DFT-r2SCAN predicts that O interstitial at the asymmetric 86° (8 -9 1 5)/(4 -3 -1 -15) grain boundary in hcp Ru (site ranked 3 of 143 from the most stable by a learned potential, 0.97 solute atoms per nm²) has a minimum O–Ru separation of 1.96 Å, a Bader charge q_B of the O impurity of -0.99 e and an O solute Voronoi volume of 11.6 Å³.